At the HSE06 hybrid DFT level, Ca5PdAg4 (P4/mmm, tetragonal) shows a calculated band gap of 0.0 eV.

At the DFT (PBEsol) level, a substitutional Na impurity at the Zr site (NaZr) in ZrSi2 (C2/c, monoclinic) (1/10 substitution) shows a DOS within ~0.4 eV of EF of 0.217 states/eV per atom.